ZnAgNiY (R3m) was studied in DFT-PBEsol, where its C13 equals 65.27 GPa, its C33 equals 98.50 GPa, its C44 equals 34.34 GPa, its polycrystalline Poisson's ratio ν (Hill average) equals 0.340, its polycrystalline longitudinal sound velocity equals 4.208 km/s and its polycrystalline transverse sound velocity equals 2.072 km/s.